fluorinated monoclinic HfO2(001), with 7.6 bridging F per nm², Cl atom (bonded to Al, and to Hf of the surface; one of 2 alike) of intact adsorbed AlCl3, coverage 0.95 per nm² by r²SCAN ΔSCF on r²SCAN+rVV10 geometries (remark: not checked against measurements; one of several forms of this termination; the surface is metastable, as it has a lower form) → Cl 2p3/2 core-electron binding energy shift (ΔCEBE) relative to Cl bound to Al in an isolated AlCl<sub>3</sub> molecule -1.60 eV, initial-state component of the Cl 2p3/2 binding energy shift with respect to Cl bound to Al in gaseous AlCl<sub>3</sub> -0.26 eV, final-state component ΔE<sub>final</sub> of the Cl 2p3/2 shift from Cl bonded to Al in AlCl<sub>3</sub> gas -1.34 eV
OH-terminated α-Al<sub>2</sub>O<sub>3</sub>(1-102) with terminal and bridging OH densities of 4.1 and 4.1 nm⁻², respectively, Cl atom (bonded to Hf; accepting an H bond from O; one of 2 alike) of intact adsorbed HfCl4, adsorbate coverage of 0.82 per nm² by r²SCAN ΔSCF on r²SCAN+rVV10 geometries (remark: not checked against measurements; a bond of the surface opens) → Cl 2p3/2 core-electron binding energy shift (ΔCEBE) relative to Cl bound to Hf in an isolated HfCl<sub>4</sub> molecule -3.28 eV, initial-state component of the Cl 2p3/2 binding energy shift with respect to Cl bound to Hf in gaseous HfCl<sub>4</sub> -2.28 eV, final-state component ΔE<sub>final</sub> of the Cl 2p3/2 shift from Cl bonded to Hf in HfCl<sub>4</sub> gas -1.00 eV